Si0.5Ge0.5(100), with OH on each dimer's Si and H on its Ge, on alternate sides of the row, Si atom (in Cl5Si2; bonded to 3 Cl and Si) of the adsorbed product of the step O-H* + Si2Cl6 → O-Si(SiCl3)Cl2* + HCl (SiCl3 = trichlorosilyl), coverage 0.82 per nm² by HSE06 ΔSCF on r²SCAN+rVV10 geometries (remark: its lab check passed, but had no case like this; one random arrangement of the alloy; the product may have lower forms) -> core-level Si 2p3/2 binding energy (from the vacuum level of the adsorbate-free surface, calibrated to one measured line) 107.88 eV, core-level Si 2p3/2 binding-energy shift (relative to the substrate's own line) 4.14 eV
TMS-functionalized α-cristobalite SiO$_2$(101) with 2.4 O-TMS and 2.4 OH per nm², surface Si atom (bonded to O and 2 C, and to Si of the adsorbate; 1.4 Å below the adsorbate-free surface's top heavy atom) beside reacted SiF2 (turned into CH3F2Si (with CH3 from the slab, on Si)), coverage 0.61 per nm² by PBEsol ΔSCF on r²SCAN+rVV10 geometries (remark: its lab check passed, but had no case like this; one of several forms of this termination; other products may be lower) -> core-level Si 2p3/2 binding energy (from the vacuum level of the adsorbate-free surface, calibrated to one measured line) 105.74 eV, core-level Si 2p3/2 binding-energy shift (relative to the substrate's own line) -1.84 eV